r2SCAN+rVV10 gives W(110) slab, initially bare, with H surface coverage of 4.7 atoms per square nanometre (surface unit cell of 0.85 nm²) (remark: from a provisional projection) a mean ICOHP in the starting surface of the tungsten–tungsten back bonds that remain intact, surface W subsequently bonded to 1 added H of -2.60 eV and a post-modification mean ICOHP of surviving W-W back bonds at surface W bonded to 1 added H of -2.52 eV.